With HSE06+D3, we obtain for Li2TeI6 (P-31m) a mass density of 4.613 g/cm³, a mean nearest-neighbour distance of 2.940 Å, a lattice parameter a of 7.283 Å, a c of 7.076 Å and an average nearest-neighbor distance at the 6-coordinate Li site of 2.968 Å.
With r2SCAN, we obtain for Y2ZnAl6 (C2/m) a mass density of 3.924 g/cm³, a mean nearest-neighbour distance of 2.722 Å, a lattice parameter a of 10.05 Å, a unit cell dimension b of 5.801 Å, a c of 5.882 Å and an angle β between the conventional lattice vectors a and c of 90.02 degrees.